Calculated properties

Formula	Space group	Method	Result
GaMg2Ni3	R-3m	r2SCAN	electrons per atom (filled shells, Ni 3d) 9.0; band centre from the Fermi level (filled shells, Ni 3d) -1.72 eV; electrons per atom (filled shells, Ga 4s) 1.4; band centre from the Fermi level (filled shells, Ga 4s) -7.29 eV; electrons per atom (filled shells, Ga 4p) 3.0; band centre from the Fermi level (filled shells, Ga 4p) -3.77 eV
NpS10Th4	I4/m	r2SCAN	electron effective mass 35.00 m_e